Computed values

the aqueous conversion of [ZrF(OH)2(H2O)4]⁺ (pentagonal bipyramidal, singlet) to [ZrF(OH)2(H2O)3]⁺ (octahedral, singlet) (balanced by liquid water) was studied in LC-ωPBE-D3(BJ)/SMD//B3LYP-D4 with no outer waters (remark: not checked against measurements), where its standard Gibbs energy change at 25 °C equals -18.6 kJ mol⁻¹.
Within r2SCAN ΔSCF on r2SCAN+rVV10 geometries, a surface Si atom (bonded to H and 2 Ge, and to O of the adsorbate; 0.3 Å above the adsorbate-free surface's top heavy atom) beside adsorbed atomic O on Si0.5Ge0.5(100)-(2×1) slab whose dimer atoms each carry one H (coverage 0.82 × 10¹⁴ cm⁻²) (remark: one random arrangement of the alloy; a bond of the surface opens) is found to have a Si 2p3/2 binding energy (referenced to the vacuum level of the adsorbate-free surface, calibrated to one measured line) of 105.05 eV, a Si 2p3/2 BE shift from the substrate signal of 1.10 eV, an initial-state contribution to the substrate-referenced silicon 2p3/2 binding-energy shift of 0.46 eV and a final-state (screening) contribution to the Si 2p3/2 binding energy shift from the substrate line of 0.64 eV.